Calculations on NaMgAsO4 (space group I-4) with HSE06 hybrid DFT yield a lowest q = 0 optical phonon frequency ν_opt (minus sign if imaginary) of 145.2 cm^-1.